Simulation summary

| crystal | symmetry | theory | result |
|---|---|---|---|
| orthorhombic Zr$_2$CoPd | Amm2 | r²SCAN | largest spin magnetic moment in an atom-centered sphere 1.12 Bohr magnetons |
| trigonal NaPbVF$_6$ | P-31c | r2SCAN+U | formation energy from the elements -2.96 eV atom⁻¹ |
| La2Ni3AuSb4 | P-4m2 | r²SCAN | 400–700 nm absorption cross section per volume of a sphere in water in the small-particle limit 16 μm²/μm³; 700–1350 nm absorption cross section per volume of a sphere in water in the small-particle limit 6.1 μm²/μm³ |
| CsPuRuO6 | P-1 | r²SCAN | formation energy from the elements -1.98 eV atom⁻¹ |
| KAgSe2 | C2/c | HSE06 | calculated bandgap 1.58 eV |
| C12H18O4 | Cc | HSE06 | calculated direct gap E$_g$^dir 4.73 eV; calculated electronic band gap E$_g$ with SOC included 4.73 eV |
| orthorhombic SrNb$_8$O$_{14}$ | Pbam | r2SCAN shifted to the HSE06 gap | calculated optical absorption onset relative to E$_g$ 0.02 eV; absorption threshold for vertical transitions at α = 10 μm⁻¹ 1.62 eV; α$_{dir}$(589 nm) 31 per μm; ideal solar cell efficiency for a 0.5 μm thick absorber with direct absorption only 29.7 % |
| orthorhombic Rb$_3$RhO$_3$ | Cmcm | r²SCAN | formation energy from the elements -1.22 eV atom⁻¹ |